Calculated properties

[Boltzmann equation in r²SCAN, with S's mass set to 79] orthorhombic Al2Se2S (Imm2, No. 44), temperature: 300, mass of: S, mass: 79.0: directionally averaged κ_L at 300 K from the r2SCAN phonon BTE with one element's mass altered = 10.74 W/m-K, lattice thermal conductivity along the most conductive direction at 300 K (BTE, r2SCAN, atomic mass of one element changed) = 16.13 W/m-K, lattice thermal conductivity along the least conductive direction at 300 K (BTE, r2SCAN, one element's atomic mass modified) = 7.36 W/m-K, r2SCAN-BTE phonon thermal conductivity anisotropy factor (highest/lowest direction) at 300 K after changing the atomic mass of one element = 2.19, orientationally averaged lattice thermal conductivity κ_l at 300 K with monoisotopic elements and mass substitution on one species (Peierls–Boltzmann equation, r2SCAN) = 11.14 W/m-K, mean fractional linewidth ⟨Γ/ω⟩ at T = 300 K from the phonon BTE (r2SCAN, one element assigned a different mass) = 0.87 %
[Boltzmann equation in r²SCAN+rVV10, with Ho's mass set to 91.2] trigonal Ho2O2S (P-3m1, No. 164), temperature: 300, mass of: Ho, mass: 91.2: directionally averaged κ_L at 300 K from the r2SCAN phonon BTE with one element's mass altered = 19.08 W/m-K, lattice thermal conductivity along the most conductive direction at 300 K (BTE, r2SCAN, atomic mass of one element changed) = 21.22 W/m-K, lattice thermal conductivity along the least conductive direction at 300 K (BTE, r2SCAN, one element's atomic mass modified) = 14.81 W/m-K, r2SCAN-BTE phonon thermal conductivity anisotropy factor (highest/lowest direction) at 300 K after changing the atomic mass of one element = 1.43, orientationally averaged lattice thermal conductivity κ_l at 300 K with monoisotopic elements and mass substitution on one species (Peierls–Boltzmann equation, r2SCAN) = 19.15 W/m-K, mean fractional linewidth ⟨Γ/ω⟩ at T = 300 K from the phonon BTE (r2SCAN, one element assigned a different mass) = 1.00 %
[Boltzmann equation in r²SCAN, with Hf's mass set to 91.2] trigonal HfTiInN (P-3m1, No. 164), temperature: 300, mass of: Hf, mass: 91.2 (remark: without scattering by electrons; metallic, and in good metals electrons carry most of the heat; the lattice part leaves out scattering by electrons, so may be too high): directionally averaged κ_L at 300 K from the r2SCAN phonon BTE with one element's mass altered = 15.81 W/m-K, lattice thermal conductivity along the most conductive direction at 300 K (BTE, r2SCAN, atomic mass of one element changed) = 20.68 W/m-K, lattice thermal conductivity along the least conductive direction at 300 K (BTE, r2SCAN, one element's atomic mass modified) = 6.08 W/m-K, r2SCAN-BTE phonon thermal conductivity anisotropy factor (highest/lowest direction) at 300 K after changing the atomic mass of one element = 3.40, orientationally averaged lattice thermal conductivity κ_l at 300 K with monoisotopic elements and mass substitution on one species (Peierls–Boltzmann equation, r2SCAN) = 16.13 W/m-K, κ_L along a at 300 K (BTE, r2SCAN, one element's mass modified) = 20.68 W/m-K
[Boltzmann equation in r²SCAN, with Cd's mass set to 65.4] orthorhombic Cd3Ti2O7 (Cmc21, No. 36), temperature: 300, mass of: Cd, mass: 65.4: directionally averaged κ_L at 300 K from the r2SCAN phonon BTE with one element's mass altered = 2.79 W/m-K, lattice thermal conductivity along the most conductive direction at 300 K (BTE, r2SCAN, atomic mass of one element changed) = 2.81 W/m-K, lattice thermal conductivity along the least conductive direction at 300 K (BTE, r2SCAN, one element's atomic mass modified) = 2.76 W/m-K, r2SCAN-BTE phonon thermal conductivity anisotropy factor (highest/lowest direction) at 300 K after changing the atomic mass of one element = 1.02, orientationally averaged lattice thermal conductivity κ_l at 300 K with monoisotopic elements and mass substitution on one species (Peierls–Boltzmann equation, r2SCAN) = 2.80 W/m-K, mean fractional linewidth ⟨Γ/ω⟩ at T = 300 K from the phonon BTE (r2SCAN, one element assigned a different mass) = 4.43 %
[Boltzmann equation in r²SCAN, with Al's mass set to 92.3] tetragonal AgAlTe2 (I-42d, No. 122), temperature: 300, grain: 50, mass of: Al, mass: 92.3: directionally averaged κ_L at 300 K from the r2SCAN phonon BTE with one element's mass altered = 1.85 W/m-K, lattice thermal conductivity along the most conductive direction at 300 K (BTE, r2SCAN, atomic mass of one element changed) = 1.87 W/m-K, lattice thermal conductivity along the least conductive direction at 300 K (BTE, r2SCAN, one element's atomic mass modified) = 1.85 W/m-K, r2SCAN-BTE phonon thermal conductivity anisotropy factor (highest/lowest direction) at 300 K after changing the atomic mass of one element = 1.01, orientationally averaged lattice thermal conductivity κ_l at 300 K with monoisotopic elements and mass substitution on one species (Peierls–Boltzmann equation, r2SCAN) = 1.86 W/m-K, mean fractional linewidth ⟨Γ/ω⟩ at T = 300 K from the phonon BTE (r2SCAN, one element assigned a different mass) = 3.05 %
[Boltzmann equation in r²SCAN, with Cu's mass set to 200.6] tetragonal CuAlGeTe4 (I-4, No. 82), temperature: 300, mass of: Cu, mass: 200.6: directionally averaged κ_L at 300 K from the r2SCAN phonon BTE with one element's mass altered = 3.19 W/m-K, lattice thermal conductivity along the most conductive direction at 300 K (BTE, r2SCAN, atomic mass of one element changed) = 3.27 W/m-K, lattice thermal conductivity along the least conductive direction at 300 K (BTE, r2SCAN, one element's atomic mass modified) = 3.04 W/m-K, r2SCAN-BTE phonon thermal conductivity anisotropy factor (highest/lowest direction) at 300 K after changing the atomic mass of one element = 1.08, orientationally averaged lattice thermal conductivity κ_l at 300 K with monoisotopic elements and mass substitution on one species (Peierls–Boltzmann equation, r2SCAN) = 3.24 W/m-K, mean fractional linewidth ⟨Γ/ω⟩ at T = 300 K from the phonon BTE (r2SCAN, one element assigned a different mass) = 1.31 %
[Boltzmann equation in r²SCAN+rVV10, with Mg's mass set to 112.4] rhombohedral Mg2TeSe (R3m, No. 160), temperature: 300, mass of: Mg, mass: 112.4: directionally averaged κ_L at 300 K from the r2SCAN phonon BTE with one element's mass altered = 7.22 W/m-K, lattice thermal conductivity along the most conductive direction at 300 K (BTE, r2SCAN, atomic mass of one element changed) = 7.49 W/m-K, lattice thermal conductivity along the least conductive direction at 300 K (BTE, r2SCAN, one element's atomic mass modified) = 6.67 W/m-K, r2SCAN-BTE phonon thermal conductivity anisotropy factor (highest/lowest direction) at 300 K after changing the atomic mass of one element = 1.12, orientationally averaged lattice thermal conductivity κ_l at 300 K with monoisotopic elements and mass substitution on one species (Peierls–Boltzmann equation, r2SCAN) = 7.53 W/m-K, mean fractional linewidth ⟨Γ/ω⟩ at T = 300 K from the phonon BTE (r2SCAN, one element assigned a different mass) = 1.28 %
[Boltzmann equation in r²SCAN, with Ag's mass set to 63.5] tetragonal AgZn2GaSe4 (I-42m, No. 121), temperature: 300, mass of: Ag, mass: 63.5: directionally averaged κ_L at 300 K from the r2SCAN phonon BTE with one element's mass altered = 3.96 W/m-K, lattice thermal conductivity along the most conductive direction at 300 K (BTE, r2SCAN, atomic mass of one element changed) = 4.03 W/m-K, lattice thermal conductivity along the least conductive direction at 300 K (BTE, r2SCAN, one element's atomic mass modified) = 3.82 W/m-K, r2SCAN-BTE phonon thermal conductivity anisotropy factor (highest/lowest direction) at 300 K after changing the atomic mass of one element = 1.05, orientationally averaged lattice thermal conductivity κ_l at 300 K with monoisotopic elements and mass substitution on one species (Peierls–Boltzmann equation, r2SCAN) = 4.00 W/m-K, mean fractional linewidth ⟨Γ/ω⟩ at T = 300 K from the phonon BTE (r2SCAN, one element assigned a different mass) = 1.95 %
[Boltzmann equation in r²SCAN, with Sn's mass set to 174] orthorhombic CdSnAsP (I212121, No. 24), temperature: 300, mass of: Sn, mass: 174.0: directionally averaged κ_L at 300 K from the r2SCAN phonon BTE with one element's mass altered = 14.35 W/m-K, lattice thermal conductivity along the most conductive direction at 300 K (BTE, r2SCAN, atomic mass of one element changed) = 14.71 W/m-K, lattice thermal conductivity along the least conductive direction at 300 K (BTE, r2SCAN, one element's atomic mass modified) = 13.76 W/m-K, r2SCAN-BTE phonon thermal conductivity anisotropy factor (highest/lowest direction) at 300 K after changing the atomic mass of one element = 1.07, orientationally averaged lattice thermal conductivity κ_l at 300 K with monoisotopic elements and mass substitution on one species (Peierls–Boltzmann equation, r2SCAN) = 14.87 W/m-K, mean fractional linewidth ⟨Γ/ω⟩ at T = 300 K from the phonon BTE (r2SCAN, one element assigned a different mass) = 0.88 %
[Boltzmann equation in r²SCAN+rVV10, with Ag's mass set to 63.5] tetragonal Ag2InGaTe4 (I-4, No. 82), temperature: 300, mass of: Ag, mass: 63.5: directionally averaged κ_L at 300 K from the r2SCAN phonon BTE with one element's mass altered = 1.84 W/m-K, lattice thermal conductivity along the most conductive direction at 300 K (BTE, r2SCAN, atomic mass of one element changed) = 1.89 W/m-K, lattice thermal conductivity along the least conductive direction at 300 K (BTE, r2SCAN, one element's atomic mass modified) = 1.74 W/m-K, r2SCAN-BTE phonon thermal conductivity anisotropy factor (highest/lowest direction) at 300 K after changing the atomic mass of one element = 1.08, orientationally averaged lattice thermal conductivity κ_l at 300 K with monoisotopic elements and mass substitution on one species (Peierls–Boltzmann equation, r2SCAN) = 1.85 W/m-K, mean fractional linewidth ⟨Γ/ω⟩ at T = 300 K from the phonon BTE (r2SCAN, one element assigned a different mass) = 3.48 %
[Boltzmann equation in r²SCAN, with Ca's mass set to 24.3] CaGa10O16 (R3m), temperature: 300, grain: 20, mass of: Ca, mass: 24.3: directionally averaged κ_L at 300 K from the r2SCAN phonon BTE with one element's mass altered = 4.73 W/m-K, lattice thermal conductivity along the most conductive direction at 300 K (BTE, r2SCAN, atomic mass of one element changed) = 5.87 W/m-K, lattice thermal conductivity along the least conductive direction at 300 K (BTE, r2SCAN, one element's atomic mass modified) = 4.16 W/m-K, r2SCAN-BTE phonon thermal conductivity anisotropy factor (highest/lowest direction) at 300 K after changing the atomic mass of one element = 1.41, orientationally averaged lattice thermal conductivity κ_l at 300 K with monoisotopic elements and mass substitution on one species (Peierls–Boltzmann equation, r2SCAN) = 4.74 W/m-K, mean fractional linewidth ⟨Γ/ω⟩ at T = 300 K from the phonon BTE (r2SCAN, one element assigned a different mass) = 2.71 %
[Boltzmann equation in r²SCAN+rVV10, with S's mass set to 79] rhombohedral CdZnTeS (R3m, No. 160), temperature: 300, mass of: S, mass: 79.0: directionally averaged κ_L at 300 K from the r2SCAN phonon BTE with one element's mass altered = 7.83 W/m-K, lattice thermal conductivity along the most conductive direction at 300 K (BTE, r2SCAN, atomic mass of one element changed) = 8.42 W/m-K, lattice thermal conductivity along the least conductive direction at 300 K (BTE, r2SCAN, one element's atomic mass modified) = 6.64 W/m-K, r2SCAN-BTE phonon thermal conductivity anisotropy factor (highest/lowest direction) at 300 K after changing the atomic mass of one element = 1.27, orientationally averaged lattice thermal conductivity κ_l at 300 K with monoisotopic elements and mass substitution on one species (Peierls–Boltzmann equation, r2SCAN) = 7.97 W/m-K, mean fractional linewidth ⟨Γ/ω⟩ at T = 300 K from the phonon BTE (r2SCAN, one element assigned a different mass) = 1.70 %
[Boltzmann equation in r²SCAN+rVV10, with Zn's mass set to 24.3] trigonal Mg2ZnO3 (P-3m1, No. 164), temperature: 300, mass of: Zn, mass: 24.3: directionally averaged κ_L at 300 K from the r2SCAN phonon BTE with one element's mass altered = 26.23 W/m-K, lattice thermal conductivity along the most conductive direction at 300 K (BTE, r2SCAN, atomic mass of one element changed) = 27.86 W/m-K, lattice thermal conductivity along the least conductive direction at 300 K (BTE, r2SCAN, one element's atomic mass modified) = 22.96 W/m-K, r2SCAN-BTE phonon thermal conductivity anisotropy factor (highest/lowest direction) at 300 K after changing the atomic mass of one element = 1.21, orientationally averaged lattice thermal conductivity κ_l at 300 K with monoisotopic elements and mass substitution on one species (Peierls–Boltzmann equation, r2SCAN) = 27.86 W/m-K, mean fractional linewidth ⟨Γ/ω⟩ at T = 300 K from the phonon BTE (r2SCAN, one element assigned a different mass) = 1.21 %
[Boltzmann equation in r²SCAN, with Sb's mass set to 67.7] hexagonal SrSb (P-62m, No. 189), temperature: 300, mass of: Sb, mass: 67.7 (remark: without scattering by electrons): directionally averaged κ_L at 300 K from the r2SCAN phonon BTE with one element's mass altered = 3.33 W/m-K, lattice thermal conductivity along the most conductive direction at 300 K (BTE, r2SCAN, atomic mass of one element changed) = 3.72 W/m-K, lattice thermal conductivity along the least conductive direction at 300 K (BTE, r2SCAN, one element's atomic mass modified) = 3.14 W/m-K, r2SCAN-BTE phonon thermal conductivity anisotropy factor (highest/lowest direction) at 300 K after changing the atomic mass of one element = 1.19, orientationally averaged lattice thermal conductivity κ_l at 300 K with monoisotopic elements and mass substitution on one species (Peierls–Boltzmann equation, r2SCAN) = 3.34 W/m-K, κ_L along a at 300 K (BTE, r2SCAN, one element's mass modified) = 3.14 W/m-K
[Boltzmann equation in r²SCAN+rVV10, with Ga's mass set to 27] ZnGaAsS (R3m), temperature: 300, mass of: Ga, mass: 27.0: directionally averaged κ_L at 300 K from the r2SCAN phonon BTE with one element's mass altered = 22.43 W/m-K, lattice thermal conductivity along the most conductive direction at 300 K (BTE, r2SCAN, atomic mass of one element changed) = 23.01 W/m-K, lattice thermal conductivity along the least conductive direction at 300 K (BTE, r2SCAN, one element's atomic mass modified) = 21.27 W/m-K, r2SCAN-BTE phonon thermal conductivity anisotropy factor (highest/lowest direction) at 300 K after changing the atomic mass of one element = 1.08, orientationally averaged lattice thermal conductivity κ_l at 300 K with monoisotopic elements and mass substitution on one species (Peierls–Boltzmann equation, r2SCAN) = 23.28 W/m-K, mean fractional linewidth ⟨Γ/ω⟩ at T = 300 K from the phonon BTE (r2SCAN, one element assigned a different mass) = 1.00 %
[Boltzmann equation in r²SCAN, with Er's mass set to 45] hexagonal ErInO3, temperature: 300, mass of: Er, mass: 45.0: directionally averaged κ_L at 300 K from the r2SCAN phonon BTE with one element's mass altered = 12.46 W/m-K, lattice thermal conductivity along the most conductive direction at 300 K (BTE, r2SCAN, atomic mass of one element changed) = 12.72 W/m-K, lattice thermal conductivity along the least conductive direction at 300 K (BTE, r2SCAN, one element's atomic mass modified) = 12.33 W/m-K, r2SCAN-BTE phonon thermal conductivity anisotropy factor (highest/lowest direction) at 300 K after changing the atomic mass of one element = 1.03, orientationally averaged lattice thermal conductivity κ_l at 300 K with monoisotopic elements and mass substitution on one species (Peierls–Boltzmann equation, r2SCAN) = 12.48 W/m-K, mean fractional linewidth ⟨Γ/ω⟩ at T = 300 K from the phonon BTE (r2SCAN, one element assigned a different mass) = 1.52 %
[Boltzmann equation in r²SCAN, with Mg's mass set to 40.1] hexagonal Mg3SiO5 (P63mc, No. 186), temperature: 300, mass of: Mg, mass: 40.1: directionally averaged κ_L at 300 K from the r2SCAN phonon BTE with one element's mass altered = 1.79 W/m-K, lattice thermal conductivity along the most conductive direction at 300 K (BTE, r2SCAN, atomic mass of one element changed) = 2.16 W/m-K, lattice thermal conductivity along the least conductive direction at 300 K (BTE, r2SCAN, one element's atomic mass modified) = 1.61 W/m-K, r2SCAN-BTE phonon thermal conductivity anisotropy factor (highest/lowest direction) at 300 K after changing the atomic mass of one element = 1.34, orientationally averaged lattice thermal conductivity κ_l at 300 K with monoisotopic elements and mass substitution on one species (Peierls–Boltzmann equation, r2SCAN) = 1.81 W/m-K, mean fractional linewidth ⟨Γ/ω⟩ at T = 300 K from the phonon BTE (r2SCAN, one element assigned a different mass) = 6.24 %
[Boltzmann equation in r²SCAN+D4, with Se's mass set to 32.1] triclinic Ge4SeS3 (P-1, No. 2), temperature: 300, mass of: Se, mass: 32.1: directionally averaged κ_L at 300 K from the r2SCAN phonon BTE with one element's mass altered = 4.39 W/m-K, lattice thermal conductivity along the most conductive direction at 300 K (BTE, r2SCAN, atomic mass of one element changed) = 8.29 W/m-K, lattice thermal conductivity along the least conductive direction at 300 K (BTE, r2SCAN, one element's atomic mass modified) = 1.31 W/m-K, r2SCAN-BTE phonon thermal conductivity anisotropy factor (highest/lowest direction) at 300 K after changing the atomic mass of one element = 6.32, orientationally averaged lattice thermal conductivity κ_l at 300 K with monoisotopic elements and mass substitution on one species (Peierls–Boltzmann equation, r2SCAN) = 4.60 W/m-K, mean fractional linewidth ⟨Γ/ω⟩ at T = 300 K from the phonon BTE (r2SCAN, one element assigned a different mass) = 1.20 %
[Boltzmann equation in r²SCAN+rVV10, with Au's mass set to 91.2] Zr3AuS (Cmcm), temperature: 300, mass of: Au, mass: 91.2 (remark: without scattering by electrons; metallic, and in good metals electrons carry most of the heat; the lattice part leaves out scattering by electrons, so may be too high): directionally averaged κ_L at 300 K from the r2SCAN phonon BTE with one element's mass altered = 3.85 W/m-K, lattice thermal conductivity along the most conductive direction at 300 K (BTE, r2SCAN, atomic mass of one element changed) = 4.79 W/m-K, lattice thermal conductivity along the least conductive direction at 300 K (BTE, r2SCAN, one element's atomic mass modified) = 2.57 W/m-K, r2SCAN-BTE phonon thermal conductivity anisotropy factor (highest/lowest direction) at 300 K after changing the atomic mass of one element = 1.87, orientationally averaged lattice thermal conductivity κ_l at 300 K with monoisotopic elements and mass substitution on one species (Peierls–Boltzmann equation, r2SCAN) = 4.01 W/m-K, κ_L along a at 300 K (BTE, r2SCAN, one element's mass modified) = 4.21 W/m-K
[Boltzmann equation in r²SCAN, with Sb's mass set to 209] cubic Ga8SbAs7 (F-43m, No. 216), temperature: 300, mass of: Sb, mass: 209.0: directionally averaged κ_L at 300 K from the r2SCAN phonon BTE with one element's mass altered = 21.77 W/m-K, lattice thermal conductivity along the most conductive direction at 300 K (BTE, r2SCAN, atomic mass of one element changed) = 21.77 W/m-K, lattice thermal conductivity along the least conductive direction at 300 K (BTE, r2SCAN, one element's atomic mass modified) = 21.77 W/m-K, r2SCAN-BTE phonon thermal conductivity anisotropy factor (highest/lowest direction) at 300 K after changing the atomic mass of one element = 1.00, orientationally averaged lattice thermal conductivity κ_l at 300 K with monoisotopic elements and mass substitution on one species (Peierls–Boltzmann equation, r2SCAN) = 22.26 W/m-K, mean fractional linewidth ⟨Γ/ω⟩ at T = 300 K from the phonon BTE (r2SCAN, one element assigned a different mass) = 0.49 %
[Boltzmann equation in r²SCAN+rVV10, with Se's mass set to 240] orthorhombic InAsSe (Pnma, No. 62), temperature: 300, mass of: Se, mass: 240.0: directionally averaged κ_L at 300 K from the r2SCAN phonon BTE with one element's mass altered = 4.47 W/m-K, lattice thermal conductivity along the most conductive direction at 300 K (BTE, r2SCAN, atomic mass of one element changed) = 9.18 W/m-K, lattice thermal conductivity along the least conductive direction at 300 K (BTE, r2SCAN, one element's atomic mass modified) = 0.93 W/m-K, r2SCAN-BTE phonon thermal conductivity anisotropy factor (highest/lowest direction) at 300 K after changing the atomic mass of one element = 9.85, orientationally averaged lattice thermal conductivity κ_l at 300 K with monoisotopic elements and mass substitution on one species (Peierls–Boltzmann equation, r2SCAN) = 4.58 W/m-K, mean fractional linewidth ⟨Γ/ω⟩ at T = 300 K from the phonon BTE (r2SCAN, one element assigned a different mass) = 1.09 %
[Boltzmann equation in r²SCAN, with Si's mass set to 72.6] chalcopyrite BeSiAs2 (I-42d), temperature: 300, mass of: Si, mass: 72.6: directionally averaged κ_L at 300 K from the r2SCAN phonon BTE with one element's mass altered = 58.56 W/m-K, lattice thermal conductivity along the most conductive direction at 300 K (BTE, r2SCAN, atomic mass of one element changed) = 59.05 W/m-K, lattice thermal conductivity along the least conductive direction at 300 K (BTE, r2SCAN, one element's atomic mass modified) = 57.59 W/m-K, r2SCAN-BTE phonon thermal conductivity anisotropy factor (highest/lowest direction) at 300 K after changing the atomic mass of one element = 1.03, orientationally averaged lattice thermal conductivity κ_l at 300 K with monoisotopic elements and mass substitution on one species (Peierls–Boltzmann equation, r2SCAN) = 59.80 W/m-K, mean fractional linewidth ⟨Γ/ω⟩ at T = 300 K from the phonon BTE (r2SCAN, one element assigned a different mass) = 0.25 %
[Boltzmann equation in r²SCAN, with Zn's mass set to 200.6] tetragonal ZnBeSe2 (I-42d, No. 122), temperature: 300, grain: 20, mass of: Zn, mass: 200.6: directionally averaged κ_L at 300 K from the r2SCAN phonon BTE with one element's mass altered = 9.04 W/m-K, lattice thermal conductivity along the most conductive direction at 300 K (BTE, r2SCAN, atomic mass of one element changed) = 9.10 W/m-K, lattice thermal conductivity along the least conductive direction at 300 K (BTE, r2SCAN, one element's atomic mass modified) = 9.01 W/m-K, r2SCAN-BTE phonon thermal conductivity anisotropy factor (highest/lowest direction) at 300 K after changing the atomic mass of one element = 1.01, orientationally averaged lattice thermal conductivity κ_l at 300 K with monoisotopic elements and mass substitution on one species (Peierls–Boltzmann equation, r2SCAN) = 9.49 W/m-K, mean fractional linewidth ⟨Γ/ω⟩ at T = 300 K from the phonon BTE (r2SCAN, one element assigned a different mass) = 0.79 %
[Boltzmann equation in r²SCAN, with S's mass set to 79] monoclinic Zn3SeS2 (Cc, No. 9), temperature: 300, grain: 20, mass of: S, mass: 79.0: directionally averaged κ_L at 300 K from the r2SCAN phonon BTE with one element's mass altered = 18.90 W/m-K, lattice thermal conductivity along the most conductive direction at 300 K (BTE, r2SCAN, atomic mass of one element changed) = 19.99 W/m-K, lattice thermal conductivity along the least conductive direction at 300 K (BTE, r2SCAN, one element's atomic mass modified) = 17.94 W/m-K, r2SCAN-BTE phonon thermal conductivity anisotropy factor (highest/lowest direction) at 300 K after changing the atomic mass of one element = 1.11, orientationally averaged lattice thermal conductivity κ_l at 300 K with monoisotopic elements and mass substitution on one species (Peierls–Boltzmann equation, r2SCAN) = 19.79 W/m-K, mean fractional linewidth ⟨Γ/ω⟩ at T = 300 K from the phonon BTE (r2SCAN, one element assigned a different mass) = 0.77 %